We ran harmonic transition-state theory on r²SCAN+rVV10//rev-vdW-DF2 on SiH3CH3* dissociation into SiH2CH3* and H* on the Si-terminated (112) surface of tetragonal MoSi2 with 16.9 preadsorbed F atoms per nm² (A = 1.24 nm²) (remark: the same calculation in rev-vdW-DF2 missed its lab check on clean surfaces' barriers; the layer has a lower arrangement that the search missed; the surface itself rearranges; the layer rearranges into a higher form than its reference, and a lower one may exist; may include a further rebuilding of the surface; only an estimate, as no saddle converged) and found that its decadic logarithm of the reactive sticking coefficient at 300 °C in the absence of blocking by the layer is -14.8.
We ran HSE06//r²SCAN+rVV10 on initially bare MgO(100) with 5.7 × 10¹⁴ O cm⁻² replaced by S (cell area 1.41 nm²) (remark: a rebuilt layer, which a real surface needn't reach) and found that its vacuum-level shift ΔE_vac from the unmodified surface, with the slab-interior potential as reference is 2.14 eV.
When an oxygen interstitial defect in VC (Fm-3m, no. 225) (ground-state site, kick-out geometry with O on the C site, O neighbors: 6 V and 1 C, matrix C shifted off-lattice, O source: H2O, by-product: H2) is calculated with RPBE on rescaled r²SCAN geometries (remark: not checked against measurements; run without spin, though r2SCAN would give the crystal moments), the solution energy without ZPE correction is 2.92 eV and the impurity solution energy after r2SCAN zero-point correction is 2.69 eV.
When Al on N's site in wurtzite AlN (P63mc) (net spin 2 μB at charge 0 and 1 μB at charge -1) is calculated with HSE06 hybrid DFT, the configuration coordinate displacement ΔQ for the 0/-1 transition is 1.51 amu^½ Å and the maximum displacement of any atom between the q = 0 and q = -1 geometries is 0.12 Å.
When the elementary step HCOOH* + I* ⟶ HCOO* + HI* on I-precovered Mo(321) at 5.4 I per nm² (A = 1.11 nm²) is calculated with harmonic transition-state theory on optB88-vdW//rev-vdW-DF2 (remark: the same calculation in rev-vdW-DF2 missed its lab check on clean surfaces' barriers; the layer rearranges into a higher form than its reference, and a lower one may exist; the path's real top is probably higher; only an estimate, as no saddle converged), the base-10 logarithm of the per-site forward rate constant in s⁻¹ at 200 °C and unit coverages is 8.5, the base-10 logarithm of the per-site forward rate constant in s⁻¹ at 300 °C and unit coverages is 9.6, the base-10 logarithm of the per-site forward rate constant in s⁻¹ at 400 °C and unit coverages is 10.3 and the base-10 logarithm of the per-site reverse rate constant in s⁻¹ at 300 °C and unit coverages is 9.5.
We ran r2SCAN meta-GGA on a Zn atom (neighbours O at 1.97, 2.02, 2.04 and 2.11 Å; nearest metal In at 3.12 Å) in amorphous In-Zn-O with In:Zn = 5:1 (melt-quench model no. 5, without defects) (remark: not checked against measurements; a learned potential made the glass) and found that its initial-state Zn 1s core-level binding energy shift relative to the Zn average in the defect-free film is 0.44 eV.
When an O atom (bonded to 4 In; to 3 In without the defect; 3.02 Å from the defect) at an O vacancy with one H 3.2 Å away (charge -1; as H on metal; the missing O was bonded to 3 In and 1 Ga; the metals nearest to the vacant site are Ga at 1.7 Å, In at 1.8 Å, In at 2.5 Å, Ga at 3.6 Å and Ga at 3.7 Å) in amorphous In-Ga-O with In:Ga = 1:1 is calculated with LAK on r²SCAN geometries (remark: such values missed their lab check; a learned potential made the glass; metals trap two of the electrons, and in HSE06 such forms are almost never as stable as charge +1), the ¹⁷O C_Q is -3.14 MHz.
When Ir/Au(111) (single adatom) is calculated with transition-state theory on RPBE with r²SCAN+rVV10's prefactor (remark: the same calculation in r2SCAN+rVV10 missed its lab check on barriers; functionals disagree on its spin), the Γ_hop per path in the easiest direction at 25 °C is 2.3e+10 s⁻¹ and the Γ_hop per path in the easiest direction at 100 °C is 5.7e+10 s⁻¹.
We ran ωB97X-D3(BJ) on the gas-phase reaction HfCpCl3 + cyclo[OSiH2OSiH2OSiH2] → Hf(OSiH2OSiH2OSiH2(cyclo[CHCHCHCHCH]))Cl3 (second reactant: a molecular model of a siloxane ring of three Si; surface modeled: silica) (remark: another of the model's groups binds in the highest saddle, which may lie too low) and found that its zero-point energy correction to the activation enthalpy from separated reactants (singlet pathway) is 2.4 kJ mol⁻¹.
When the gas-phase reaction Hf(NCO)(OMe)3 → Hf(OMe)3 + NCO is calculated with a collision-limit estimate on ωB97M(2)//PBE0-D3(BJ) (remark: not checked against measurements), the log10 of an upper bound on the high-pressure rate constant in s⁻¹ at 200 °C is -38.9, the log10 of an upper bound on the high-pressure rate constant in s⁻¹ at 300 °C is -28.7 and the log10 of an upper bound on the high-pressure rate constant in s⁻¹ at 400 °C is -21.5.
When a free-standing [111] NW (diameter 0.87 nm) of OsSi (Pm-3m, no. 221) (Os12Si12 per period, 24 atoms in total) is calculated with PBEsol + non-self-consistent spin-orbit coupling on rescaled r²SCAN geometries, the density of states at the Fermi level is 0.721 states/(eV atom).
When a scandium-for-hafnium substitution in HfSiO4 (I4_1/amd, no. 141) (charge 0, spin 1/2, about C1 symmetry, nucleus: Sc with 8 O at 2.08 to 2.71 Å, part of the defect, 2.71 Å from the atom with the most spin) is calculated with DD-PBE0 on HSE06 geometries (remark: transition-metal guests' couplings missed their lab check; a lower, rearranged state exists), the a_iso(⁴⁵Sc) is -9.17 MHz and the anisotropic hyperfine constant b of ⁴⁵Sc (A∥ = a + 2b) is 1.05 MHz.